Simulation summary

Task: estimate the DFT-r2SCAN result for the orthorhombic GdGaSn2 (010) surface (space group Cmcm, No. 63).
Answer: electron work function 4.62 eV

Task: estimate the DFT-r2SCAN result for orthorhombic Y3CoO6 (space group Cmc2_1, No. 36).
Answer: mass density 5.29 g cm⁻³, energy above the lowest-energy combination of other phases 46 meV/atom and cohesive energy per atom 6.61 eV per atom

Q: What does DFT-r2SCAN give for orthorhombic Fe3Zn (space group Cmmm, No. 65) (remark: the magnetic order is undecided)?
A: The largest site-resolved magnetic moment is 2.82 μ_B, the magnetisation μ_0M is 0.00 T, the magnitude of the spin polarization at the Fermi level is 0.00 % and the magnetic energy difference ΔE = E_other − E_FM (lowest-energy other order) is -2 meV per magnetic atom.

Task: estimate the r²SCAN+U result for triclinic Li5Ni2CoMn2O10 (space group P1, No. 1).
Answer: largest site-resolved magnetic moment 2.66 μ_B, magnetisation μ_0M 0.00 T and magnetic energy difference ΔE = E_other − E_FM (lowest-energy other order) -14 meV per magnetic atom

Q: What does DFT-r2SCAN give for the monoclinic AgAlTeSe (11-1) surface (space group Cc, No. 9)?
A: The surface energy per unit area is 0.34 J/m2.

Q: What does DFT-r2SCAN give for Ba2CaWO6 (space group I4/m)?
A: The enthalpy of formation is -3.07 eV per atom.

Task: estimate the DFT-r2SCAN result for trigonal TiTaAlC (space group P-3m1, No. 164).
Answer: total magnetic moment per atom 0.00 μ_B/atom

Task: estimate the DFT-HSE06 result for Li2BaSe2 (space group P-3m1).
Answer: calculated bandgap 3.40 eV

Q: What does r²SCAN+rVV10 give for Bi2Po3 (space group R-3m)?
A: The total magnetic moment per atom is 0.00 μ_B/atom.

Task: estimate the r²SCAN+rVV10 result for triclinic KCdGeAs2 (space group P-1, No. 2).
Answer: modulus of rigidity 18 GPa and elastic modulus 46 GPa

Task: estimate the r²SCAN+U result for the (01-11) surface of Ba2MnF6 (space group P-3m1).
Answer: surface energy per unit area 0.51 J/m2

Task: estimate the DFT-r2SCAN result for orthorhombic ordered Sc0.25Al0.75N (space group Amm2, No. 38).
Answer: bulk modulus B 188 GPa

Q: What does DFT-HSE06 give for MgHgS2 (space group Pmn21)?
A: The calculated bandgap is 1.88 eV.

Q: What does r²SCAN+U give for Ni7(TeO3)6Cl2 (space group R-3)?
A: The mass density is 5.22 g cm⁻³ and the energy above the lowest-energy combination of other phases is -2 meV/atom.

Q: What does DFT-r2SCAN give for GaO (space group Imm2)?
A: The total magnetic moment per atom is 0.00 μ_B/atom.

Task: estimate the DFT-r2SCAN result for Fe5B3 (space group I4/mcm).
Answer: enthalpy of formation -0.24 eV per atom